Computed values

Q: What does GGA-PBEsol give for Ga3AlPSb3 (space group P3m1) (remark: without LO-TO splitting)?
A: The highest Γ-point phonon frequency is 344 cm^-1.

Q: What does rev-vdW-DF2 give for rhombohedral Au(0001) (space group R-3m) (7.1 Å thick film)?
A: The average DOS within approximately ±0.2 eV of the Fermi level is 0.330 states/eV per atom.

Task: estimate the PBEsol+D3(BJ) result for cubic Ag1 Bi1 Sr2(110) (space group Fm-3m) (11.2 Å thick film).
Answer: work function Φ 2.43 eV

Task: estimate the GGA-PBEsol result for rock-salt PbPo(001) (6.6 Å thick film).
Answer: computed minimum vertical band gap 0.879 eV

Task: estimate the r²SCAN result for a Br atom occupying an I lattice site in orthorhombic Bi1 I1 Se1 (space group Pnma) (1-in-8 replacement).
Answer: computed widest gap in the density of states around EF 1.853 eV and computed energy separation between the highest filled and lowest empty states 1.853 eV
When undoped Bi1 I1 Se1 (Pnma) is measured, the optical gap is 1.3 eV (light polarised E parallel to c).

Task: estimate the HISS result for a Na atom occupying a Sr lattice site in monoclinic Ca2 Sr1 Zn2 (space group C2/m) (1-in-5 replacement).
Answer: average DOS within approximately ±0.4 eV of the Fermi level 0.657 states/eV per atom

Task: estimate the GGA-PBEsol result for the (110) surface of VWGeSi3 (space group P4mm) (9.0 Å film).
Answer: computed VBM–CBM gap 0.00 eV

Q: What does r²SCAN give for a (001) film of Sc2 Te4 Y1 (about 13 Å thick, orientation given in the ordered crystal's axes, with selenium in place of the outermost tellurium)?
A: The average DOS within approximately ±0.2 eV of the Fermi level is 0.569 states/eV per atom.

Task: estimate the r2SCAN+rVV10 result for Cd substituting for Tl (6-fold site) in NaAgTl2F6 (space group R3) (1 in 6).
Answer: total magnetic moment per cell 1 μ_B and maximum atom-resolved spin moment 0.593 μ_B

Task: estimate the HSEsol result for orthorhombic C3 Cr1 Ta1 Zr1 (space group Imm2).
Answer: computed VBM–CBM gap 0.00 eV

Q: What does r²SCAN give for tetragonal Nb1 Ru2 Ti1(110) (space group P4/mmm) (8.6 Å thick film)?
A: The surface energy per unit area is 2.41 J m-2.

Task: estimate the r²SCAN result for monoclinic Cd1 Pb5 S6(010) (space group C2/m) (12.3 Å thick film).
Answer: ionisation energy 4.77 eV

Q: What does r²SCAN give for Ga substituting for Zn (5-fold site) in Sr3Ag3Zn8 (space group C2/m) (1 in 16)?
A: The average DOS within approximately ±0.4 eV of the Fermi level is 0.429 states/eV per atom.

Q: What does r2SCAN+SOC give for a neutral Ga vacancy (12-fold site) in IrGa2 (space group P-62m) (27-atom cell, Ga-rich) (remark: doubtful: it includes the strain energy of another functional's geometry)?
A: The E_form is 1.14 eV.

Q: What does EV93 give for a (100) film of Gd1 O4 V1 (film thickness ~7 Å)?
A: The maximum atom-resolved spin moment is 6.754 μ_B.

Task: estimate the GGA-PBEsol result for rhombohedral Au1 In1 La1 Pd1(11-20) (space group R3m) (9.4 Å thick film).
Answer: surface energy per unit area 1.05 J m-2